First-principles data

Task: estimate the r2SCAN+rVV10 result for BaCaCr2O6 (P4/mmm) (ferromagnetic (001) sheets with alternating magnetization) (remark: doubtful: it includes the strain energy of another functional's geometry).
Answer: total energy with respect to the ferromagnetically initialized calculation -31.53 meV per Cr atom